Computed values

At the HSE level, ScTiRu (P-62m) shows a ΔE_f of -0.47 eV per atom. At the optB86b-vdW level, AgSc2AsSe2 (I-4m2) (+3% uniaxial strain along [100], other dimensions held) shows a calculated smallest direct gap of 1.463 eV.